DFT results

YAgTe2 (P-3m1) was studied in PET-MAD-S 1.6 (machine-learned potential) (remark: without LO-TO splitting), where its highest optical phonon frequency at Γ equals 184 1/cm.
Within r2SCAN, Sc2AuCu (Fm-3m) (remark: without LO-TO splitting) is found to have a highest optical phonon frequency at Γ of 232 1/cm.